When inward diffusion of F at the Si-terminated ZrSi2(021) surface (axes c < a < b, 1.6 F atoms/nm², from its most stable site up to 2.58 Å deep to that 2.58 to 5.16 Å deep) is calculated with RPBE on rescaled rev-vdW-DF2 geometries (remark: not checked against measurements; the saddle leads to a state with a displaced host atom), the overall barrier height excluding zero-point energy is 0.74 eV.